Calculated properties

LaNiGa2 (Cmmm), (131) surface
functional: RPBE
H adsorption energy (RPBE): -0.39 eV
O adsorption energy (RPBE): -1.78 eV
RPBE adsorption energy difference E_ads(H) − E_ads(O): 1.39 eV

tetragonal Ba3Rh4Pb4 (001) (I4/mmm)
functional: DFT-PBE
γ_surf: 0.2 J/m²